Calculated properties

## Pd3Ni3Na4 in Cm
SOGGA results
ΔEf: 0.33 eV per atom

## AgNi4Zr in F-43m
DFT (r2SCAN) results
mean density of states in a window of roughly ±0.2 eV centred on EF: 0.615 states/eV per atom
isotropically averaged Drude plasma energy: 3.674 eV
product of resistivity and electron mean free path, averaged over directions: 12.39 10⁻¹⁶ Ω m²

## CuV2C in R3m
DFT (PBEsol) results
atomic volume: 11.2 Å³/atom

## Cd3Zn2Te5 in I-4m2
r2SCAN+D3(BJ) results
remark: without LO-TO splitting
maximum zone-center phonon frequency (no LO-TO splitting): 187 cm-1